Calculated properties

O atom occupying a grain-boundary interstice in hcp Ru, asymmetric 77° boundary, (9 -5 -4 -3)/(-3 8 -5 -7), site ranked 3 of 116 from the most stable by a learned potential, 1.09 solute atoms per nm²; r²SCAN; shortest O–Ru interatomic distance: 2.04 Å; Q_Bader of solute O: -0.99 e; volume of the Voronoi polyhedron around the O solute: 13.2 Å³